At the DFT (PBE) level, monoclinic MnZnTe₂ (Cm) (+1.5% (010) biaxial strain) shows a volume of 30.5 Å³/atom.